Computed values

Within r2SCAN+rVV10, orthorhombic Ti4Nb2ZnSb (titanium niobium zinc antimonide) (Pmmm) is found to have a volume of 17.1 Å³/atom.
Within r2SCAN, hexagonal Ca-Cu-Al compound CaCuAl (P-6m2) is found to have a formation energy of -0.19 eV atom⁻¹.
CdBe2Se3 (Cmc21) was studied in HSE06, where its calculated smallest valence-to-conduction band separation at the same k-point equals 3.41 eV, its density ρ equals 5.02 g/cm³ and its decomposition energy ΔEd (compound minus competing phases) equals 30 meV/atom.
Within r2SCAN, orthorhombic Zr-Ta-Ni compound Zr5TaNi6 (Amm2) is found to have a density ρ of 8.46 g/cm³, a decomposition energy ΔEd (compound minus competing phases) of 25 meV/atom, a cohesive energy per atom of 5.76 eV atom⁻¹ and a DOS at the Fermi level of 0.57 per eV per atom.
Within r2SCAN, Cu in an interstitial position in trigonal CaBi2O6 (calcium bismuth oxide) (P321) is found to have a binding energy of a single interstitial Cu atom of 0.60 eV, a relaxation volume of one Cu interstitial of 21.8 Å3 and a total magnetic moment of the cell with one extra Cu atom relative to the pristine cell of 1 μ_B.
Within r2SCAN+U, orthorhombic iron oxyfluoride (FeOF) (Pnma) is found to have a calculated energy gap of 2.84 eV.
the (110) tetragonal PbMgTeO6 surface (P4_2nm) (on: anion) was studied in r2SCAN, where its ΔE_H* (anion site) equals -2.74 eV.
triclinic copper(II) chromate (CuCrO4) (P-1) was studied in r2SCAN+U+rVV10, where its density ρ equals 4.35 g/cm³.
TeSO6 (P-1) was studied in r2SCAN+D4, where its calculated energy gap equals 1.56 eV.
tetragonal HgZn3S4 (mercury zinc sulfide) (I-42m) was studied in r2SCAN+rVV10, where its net spin moment equals 0.00 Bohr magnetons per atom.
Within r2SCAN, Ruddlesden-Popper bilayer calcium ruthenate is found to have a volume of 12.1 Å³/atom.
Within r2SCANh, ilmenite-type sodium bismuthate is found to have a net spin moment of 0.00 Bohr magnetons per atom.
Within r2SCAN+rVV10, tetragonal TlAg2InS4 (thallium silver indium sulfide) (I-4) is found to have a formation energy of -0.38 eV atom⁻¹.
Within r2SCAN, triclinic LiSr4Pt6AlF36 (P1) is found to have a volume of 14.8 Å³/atom.
tetragonal Hf2ZrGe3Sb2Te (P4/nmm) was studied in r2SCAN+rVV10, where its shear modulus equals 70 GPa and its Young's modulus of elasticity equals 171 GPa.
cubic Nb-Mn-Co compound NbMnCo2 (Fm-3m) was studied in the RPA on formation and cohesion (on r2SCAN's orbitals) (remark: from α-Mn and ferromagnetic hcp Co), where its random-phase-approximation (RPA) formation energy equals -0.10 eV atom⁻¹.
the (0001) rhombohedral Na3(CO3)F surface (R-3c) was studied in band alignment in G0W0 (on r2SCAN's bands) (remark: about 1.5 eV less on a face of like energy), where its G₀W₀ ionization energy (IE) of the lowest-energy facet equals 8.07 eV and its one-shot GW electron affinity at the most stable facet equals -0.64 eV.
monoclinic Na3GaO3 (sodium gallium oxide) (C2/m) was studied in r2SCAN, where its formation energy equals -1.79 eV atom⁻¹.
The (151) facet of orthorhombic Sc2NiGe6 (scandium nickel germanide) (Cmmm) (spin-paired calculation) was studied in r2SCAN, where its electron work function equals 4.40 eV.
Within r2SCAN+U, orthorhombic CsCoGeO4 (Pna2_1) is found to have a highest magnetic moment on any atom of 2.86 μ_B, a magnetization of 0.00 T and a FM stabilisation energy against the most favourable competing order of -8 meV per magnetic atom.
Within r2SCAN+rVV10, orthorhombic Na2PaBr6 (sodium protactinium bromide) (Pnnm) is found to have a shear modulus of 8 GPa and a Young's modulus of elasticity of 21 GPa.
the (100) cubic Ti3SbN surface (Pm-3m) was studied in r2SCAN, where its γ_surf equals 1.23 J/m2.
rhombohedral Li-Rh-Pd-Zn compound LiRhPd3Zn3 (R-3m) was studied in RPBE (remark: +2.48 eV on another face), where its C adsorption energy (RPBE) equals 2.88 eV.
tetragonal Rh-Al compound Rh3Al (I4/mmm) was studied in r2SCAN, where its calculated energy gap equals 0.00 eV.